Computed values

| Compound | Space group | System | Theory | Magnetic moment [μB/atom] |
|---|---|---|---|---|
| Fe2WCSn | P4/mmm | -2% biaxial strain in the (001) plane | mBEEF | 0.74 |